The carbon–silicon complex (C_O–Si_Hf) in monoclinic hafnium(IV) oxide (space group P2₁/c, #14) (4-fold Hf-coordinated O site, mean distance 2.20 Å, total magnetic moment 1 μB for q = +1 and 0 μB for q = 0) was studied in HSE06 (remark: it has rearranged away from the named sites; one charge is never the lowest (negative U); the host also self-traps holes; such energies were too low in their lab check), where its vertical photoluminescence energy for hole capture at charge 0 equals 2.34 eV and its vertical photoionization energy for hole emission from charge state +1 equals 4.72 eV.
Within r2SCAN, a-Ga-Sn-Zn-O (Ga:Sn:Zn = 1:2:4) containing an H_i defect (charge: -1, H–Zn bonds: 1.68 Å and 2.09 Å, nearest O to H: 2.44 Å) (remark: a learned potential made the glass; this method's wavenumbers just missed their lab check) is found to have a highest harmonic wavenumber of H of 1426 1/cm and a Bader charge of H of -0.48 e.
Within PBEsol (partly with r2SCAN force constants) + T-matrix and Boltzmann transport, Zn on Si's site in β-Si3N4 (space group P63/m) (neutral, 2 unpaired electrons, 1e20 defects/cm³) (remark: the same calculation in r2SCAN missed its lab check; leaves out scattering by the defect's spin or reorientation; this method makes the pure crystal's conductivity far too high; the force constants are rough; sensitive to a small gap between the defect's levels) is found to have a mode-averaged phonon-defect scattering rate at ν = 2 THz of 7.2 ns⁻¹, a mode-averaged phonon-defect scattering rate at ν = 3 THz of 110 ns⁻¹, a mode-averaged phonon-defect scattering rate at ν = 4 THz of 290 ns⁻¹, a mode-averaged phonon-defect scattering rate at ν = 6 THz of 250 ns⁻¹, a mode-averaged phonon-defect scattering rate at ν = 8 THz of 210 ns⁻¹ and a mode-averaged phonon-defect scattering rate at ν = 12 THz of 160 ns⁻¹.
The calcium–gallium complex (Ca_Ga–Gaᵢ) in monoclinic gallium sesquioxide (charge +1, spin 1/2, on the Ga site with 6 O at a mean 2.00 Å, about C1 symmetry, nucleus: O with 3 Ga at 1.82 to 1.84 Å, 1.82 Å from the atom with the most spin) was studied in HSE06 (remark: this charge is never the stable one), where its p-orbital spin population in the atom's PAW sphere equals 0.036 electrons.